Computed values

[PBE0@PBE] GeSiC2 [R3m]: calculated smallest direct gap = 4.356 eV
[PBE0@PBE] Sn2PbSeTe2 [P21/m]: calculated smallest direct gap = 0.932 eV
[DFT (PBEsol)] trigonal CaZnO2 [P3m1, #156], -2% biaxial strain in the (0001) plane: calculated smallest direct gap = 2.342 eV
[PW91] monoclinic HfMoO5 [Pm, #6], +1.5% biaxial strain in the (001) plane, other dimensions held: calculated smallest direct gap = 0.695 eV
[AM05] In2GaAlSb4 [P-42m] (remark: doubtful: the gap is so narrow that the bands may be crossed or inverted): calculated smallest direct gap = 0.047 eV
[GLLB-SC] monoclinic SnGe3Se2S2 [Pm, #6], -1.5% biaxial strain in the (001) plane: calculated smallest direct gap = 1.432 eV
[GW (G0W0@PBEsol)] KZnP [P63/mmc]: calculated smallest direct gap = 1.450 eV
[PBE0@PBE] K2TeCl3I3 [R3m]: calculated smallest direct gap = 3.456 eV
[GW (G0W0@PBE)] tetragonal trisodium orthovanadate [I-42m, #121], +2.4% biaxial strain in the (001) plane: calculated smallest direct gap = 6.691 eV
[GW (G0W0@PBEsol)] LiAgCl2 [R-3m]: calculated smallest direct gap = 4.850 eV
[PBE0] rhombohedral carbon [R-3, #148]: calculated smallest direct gap = 6.798 eV; vs expt.: C (diamond): smallest direct gap 7.3 eV (E0' transition)
[WC] cubic dicopper selenide [Pn-3m, #224]: calculated smallest direct gap = 1.633 eV; vs expt.: Cu2Se (fluorite, Fm-3m): band gap 1.2 eV (300 K, direct, uncertain)
[HSE06 hybrid DFT] tetragonal Ge5Si [I-4m2, #119]: calculated smallest direct gap = 1.102 eV
[HSE06@PBE] HgP4 [P41212], on the lattice of ZnP4: calculated smallest direct gap = 1.105 eV
[B3LYP] ZnGeN2 [R3m]: calculated smallest direct gap = 0.991 eV; vs expt.: ZnGeN2 (orthorhombic, Pna21): band gap 3.3 eV
[HSE06 hybrid DFT] trigonal InScO3 [P3m1, #156], on the lattice of LuScO3: calculated smallest direct gap = 3.591 eV